First-principles data

With ωB97M-V//ωB97X-D3(BJ), we obtain for the gas-phase reaction e + Ir(CO)(NO) → NO⁺ + Ir(CO) + 2e (remark: not checked against measurements; unsure, as CCSD(T) disagrees) a thermodynamic threshold energy at 0 K of 11.38 eV.